DFT results

DFT (PBEsol) run on HfCdCu₂Se₄ (I-42m) finished: computed bandgap = 0.9 eV
DFT (PBEsol) run on BaLuTe2Br (P4/mmm) finished: computed bandgap = 0.6 eV
hybrid DFT (HSE06) run on NiCa₂O₃F (P4/nmm), lattice parameters set to Sr₂NiO₃F values (remark: doubtful) finished: computed bandgap = 0.3 eV
HISS run on C₆H₁₆O₁₄ (P-1), under biaxial strain of -0.5% in the (001) plane finished: computed bandgap = 7.8 eV
WC run on Pd₃Ni (Cmmm) finished: computed bandgap = 0.0 eV
hybrid DFT (HSE06) run on hexagonal WO₃ (P6/mmm), strained +2.25% in shear between [1-100] and [0001] finished: computed bandgap = 1.7 eV [observed: WO3 (hexagonal, P6/mmm): optical gap 3.17 eV (nanostructure, hydrothermal nanosheet film grown with 20% ethanol, UV-Vis Tauc plot)]
SCAN run on SnZrHf₂S₈ (P1), at 1.5 GPa finished: computed bandgap = 0.8 eV
rVV10 run on C₉H₅N (P-1), +1.5% biaxial (001) strain at constant perpendicular cell length finished: computed bandgap = 2.8 eV
DFT (PBEsol) run on Mn₂EuLaO₆ (P4/mmm) finished: computed bandgap = 0.0 eV
hybrid DFT (HSE06) run on PbInTlCaI₆ (R3) finished: computed bandgap = 3.2 eV
PBEsol+SOC run on MnIr (P4/mmm), under biaxial strain of +1.5% in the (001) plane finished: computed bandgap = 0.0 eV
hybrid DFT (HSE06) run on gamma AlTi, uniaxially strained by -1% along [001] finished: computed bandgap = 0.0 eV [observed: unstrained AlTi (phase not stated): band gap 0 eV (metallic, no gap)]
hybrid DFT (HSE06) run on GeSi₃C₃Sn (P3m1), uniaxially strained by -1% along [0001] finished: computed bandgap = 0.0 eV
hybrid DFT (HSE06) run on K2PbHfSe4 (P2/m) finished: computed bandgap = 1.2 eV
DFT (r2SCAN) run on Al₅MoTi₆ (Cmmm) finished: computed bandgap = 0.0 eV
DD-r2SCANH run on Nb₂O₅ (C2/m), strained +2.25% in shear between [100] and [010] finished: computed bandgap = 5.1 eV [observed: unstrained Nb2O5 (amorphous): band gap 3.4 eV]
DFT (PBEsol) run on Sc4RhCo2Cd (R-3m) finished: computed bandgap = 0.0 eV
rev-vdW-DF2 run on ScPo (P63/mmc) finished: computed bandgap = 0.0 eV
non-SCC DFTB+LJ (tight binding) run on C4H12Si (Pnma), at 6 GPa finished: computed bandgap = 13.3 eV
DFT (PBEsol) run on Ti₃Zr₃N (P1), at 6 GPa finished: computed bandgap = 0.0 eV
MS2 run on Cu₂MgSiSSe₃ (Cm), under biaxial strain of -0.8% in the (001) plane finished: computed bandgap = 1.4 eV
optB88-vdW run on Lu₂YFr₃S₆ (C2/m), at 4 GPa finished: computed bandgap = 1.9 eV
HSEsol run on PbO₂ (I4₁/amd), under biaxial strain of +1% in the (100) plane finished: computed bandgap = 0.7 eV [observed: unstrained PbO2 (β, P42/mnm): optical gap 1.7 eV]
HSE12s run on VAg4 (C2/m) finished: computed bandgap = 0.0 eV
hybrid DFT (HSE06) run on GaAlZn₂Ag₂Se₆ (P1), uniaxially strained by -4.5% along [010] finished: computed bandgap = 1.3 eV
hybrid DFT (HSE06) run on SnSiGe2 (Pmc21) finished: computed bandgap = 0.4 eV
LC-ωPBE run on Bi2SO5 (P1), at 7.5 GPa finished: computed bandgap = 8.0 eV
r2SCANh run on UNaO₃ (Pm-3m) finished: computed bandgap = 2.6 eV
MS0 run on Rb2Hg3Pb2S8 (P-1) finished: computed bandgap = 1.3 eV
hybrid DFT (HSE06) run on TiCo2IrSi5 (P3m1), +1% biaxial strain in the (0001) plane finished: computed bandgap = 0.0 eV
HSEsol run on AlGa₂Ni₆ (C2/m) finished: computed bandgap = 0.0 eV
HSE06+D3 run on rhombohedral S (R-3), at 4 GPa finished: computed bandgap = 2.9 eV [observed: S (orthorhombic, Fddd) at ambient pressure: band gap 2.6 eV]